DFT results

1. hexagonal La$_{2}$O$_{3}$ (P$\bar{3}$m1), Ta interstitial: DFT-r2SCAN Bader charge on Ta for defect charge state q = 0 1.33 e, Bader charge on Ta for defect charge state q = -1 1.09 e